Simulation summary

compound & symmetry & case & method & remark & result \\
\hline
Sc4Al3N7 & Immm & - & GGA-PBEsol & - & harmonic mean of the directional hole effective masses 0.410 m₀ \\
Li2SbNbO6 & R3 & - & GGA-PBEsol & - & volume 11.2 Å^3/atom \\
ScIn$_{3}$O$_{6}$ & #164 & - & MACE-MPA-0 (machine-learned potential) & - & volume 13.7 Å^3/atom \\
MgSnP$_{2}$ & #46 & - & GGA-PBE & - & formation energy -0.02 eV atom⁻¹ \\
MoB2 & P63/mmc & at 8 GPa & GGA-PBEsol & - & electronic density of states near the Fermi level (within about 0.4 eV) 0.272 states/eV per atom \\
Hg3S2Te & P3m1 & on the lattice of Cd3S2Te & PBE0 & - & calculated band-gap energy 0.00 eV \\
GeSi$_{4}$C$_{4}$Sn & #44 & -1% biaxial strain in the (001) plane & GFN1-xTB (tight binding) & - & volume 13.1 Å^3/atom \\
BiYO2Te & I4mm & +1.6% uniaxial strain along [100] & PBE+D3(BJ) & without LO-TO splitting & top zone-centre optical mode 459 cm-1 \\
Pb$_{4}$Zr$_{2}$Sb$_{2}$O$_{13}$ & #44 & - & r²SCAN & - & electron band mass 0.37 m₀ \\
Sc$_{6}$InN$_{7}$ & #166 & +2% biaxial strain in the (0001) plane & SevenNet-0 (machine-learned potential) & - & volume 12.0 Å^3/atom \\
MnPTe$_{3}$ & #12 & - & RPBE & - & net magnetic moment μ 0.75 μB per atom \\
HfSeTe & - & freestanding sheet & rVV10 & doubtful: the gap is so narrow that the bands may be crossed or inverted & calculated direct gap E$_{g}$,dir 0.740 eV \\